First-principles data

1. rhombohedral Li2TaNbO6 (space group R3), H interstitial defect (H(i)): r2SCAN with HSE06 band edges emission width at 300 K (hole capture at charge 0) 0.68 eV
2. orthorhombic Cd2GeP4 (space group Pnma), P monovacancy (VP), site 4c at 0.1 0.25 0.96, in the growth that favours it most: r2SCAN with HSE06 band edges formation energy with Fermi level in mid gap 1.53 eV
3. C11b tungsten silicide, Pd at infinite dilution: r2SCAN meta-GGA (remark: it replaces W) heat of solution at saturation 2.16 eV, change of volume 2.5 Å³ per solute atom
4. orthorhombic SrCa3Sn2(011) surface (space group Pmc2_1), outermost layer CaSn, subsurface Sr, from the bulk band edges: r2SCAN meta-GGA ionization potential 3.20 eV